r²SCAN+rVV10 gives Ga3SeS2 in C2/m (+0.8% biaxial strain in the (010) plane) an electron effective mass m* of 0.19 m₀.
PET-OMAD-S (machine-learned potential) predicts that La2IrAuSi2 in Imm2 has a volume of 22 Å³ per atom.